First-principles data

akimotoite (MgSiO3) (R-3, no. 148) | the RPA on two polymorphs | change in the energy above the starting phase on going from DFT to RPA: 0.0 meV/atom | energy above the starting polymorph (RPA): 0.0 meV/atom | extra stabilisation relative to the starting phase due to the random phase approximation: 0.0 meV/atom
PbF2 (Fm-3m, no. 225) | the RPA on two polymorphs | change in the energy above the starting phase on going from DFT to RPA: 0.0 meV/atom | energy above the starting polymorph (RPA): 0.0 meV/atom | extra stabilisation relative to the starting phase due to the random phase approximation: 0.0 meV/atom
calcite (CaCO3) | the RPA on two polymorphs | change in the energy above the starting phase on going from DFT to RPA: 0.0 meV/atom | energy above the starting polymorph (RPA): 0.0 meV/atom | extra stabilisation relative to the starting phase due to the random phase approximation: 0.0 meV/atom
orthorhombic NbO5P | the RPA on two polymorphs | change in the energy above the starting phase on going from DFT to RPA: 0.0 meV/atom | energy above the starting polymorph (RPA): 0.0 meV/atom
α-PbO2-type GeO2 (Pbcn) | the RPA on two polymorphs | change in the energy above the starting phase on going from DFT to RPA: 0.0 meV/atom | energy above the starting polymorph (RPA): 0.0 meV/atom
monoclinic As2Se3 | the RPA on two polymorphs | change in the energy above the starting phase on going from DFT to RPA: 0.0 meV/atom | energy above the starting polymorph (RPA): 0.0 meV/atom
NbMg2N3 (C2/c, no. 15) | the RPA on two polymorphs | change in the energy above the starting phase on going from DFT to RPA: 0.0 meV/atom | energy above the starting polymorph (RPA): 0.0 meV/atom
berlinite (AlPO4) (P3121) | the RPA on two polymorphs | change in the energy above the starting phase on going from DFT to RPA: 0.0 meV/atom | energy above the starting polymorph (RPA): 0.0 meV/atom | extra stabilisation relative to the starting phase due to the random phase approximation: 0.0 meV/atom
rhombohedral AlBiO3 | the RPA on two polymorphs | change in the energy above the starting phase on going from DFT to RPA: 0.0 meV/atom | energy above the starting polymorph (RPA): 0.0 meV/atom
2H delafossite AlAgO2 | the RPA on two polymorphs | change in the energy above the starting phase on going from DFT to RPA: 0.0 meV/atom | energy above the starting polymorph (RPA): 0.0 meV/atom
cyclododecasulfur (S) | the RPA on two polymorphs | change in the energy above the starting phase on going from DFT to RPA: 0.0 meV/atom | energy above the starting polymorph (RPA): 0.0 meV/atom
ZnAl2Se4 (I-4) | the RPA on two polymorphs | change in the energy above the starting phase on going from DFT to RPA: 0.0 meV/atom | energy above the starting polymorph (RPA): 0.0 meV/atom | extra stabilisation relative to the starting phase due to the random phase approximation: 0.0 meV/atom
coesite (SiO2) | the RPA on two polymorphs | change in the energy above the starting phase on going from DFT to RPA: 0.0 meV/atom | energy above the starting polymorph (RPA): 0.0 meV/atom | extra stabilisation relative to the starting phase due to the random phase approximation: 0.0 meV/atom
Sc2MgS4 thiospinel | the RPA on two polymorphs | change in the energy above the starting phase on going from DFT to RPA: 0.0 meV/atom | energy above the starting polymorph (RPA): 0.0 meV/atom
hexagonal BiPO4 (P3121, no. 152) | the RPA on two polymorphs | change in the energy above the starting phase on going from DFT to RPA: 0.0 meV/atom | energy above the starting polymorph (RPA): 0.0 meV/atom | extra stabilisation relative to the starting phase due to the random phase approximation: 0.0 meV/atom
hexagonal Rb2GeF6 (P63mc, no. 186) | the RPA on two polymorphs | change in the energy above the starting phase on going from DFT to RPA: 0.0 meV/atom | energy above the starting polymorph (RPA): 0.0 meV/atom | extra stabilisation relative to the starting phase due to the random phase approximation: 0.0 meV/atom